| formula | symmetry | functional | result |
|---|---|---|---|
| KNa<sub>2</sub>TlF<sub>6</sub> (potassium sodium thallium fluoride) | R3 | r2SCAN | average net Bader charge per K atom 0.90 e; average net Bader charge per Na atom 0.90 e; average net Bader charge per Tl atom 1.91 e; average net Bader charge per F atom -0.77 e |
| Tl<sub>6</sub>Br<sub>3</sub>ClF<sub>2</sub> | C2/m | r²SCAN+rVV10 | average net Bader charge per Tl atom 0.72 e; average net Bader charge per Br atom -0.65 e; average net Bader charge per Cl atom -0.72 e; average net Bader charge per F atom -0.83 e |